[TASK] cubic Hg4OS3 (No. 215): calculated bandgap = 0.0 eV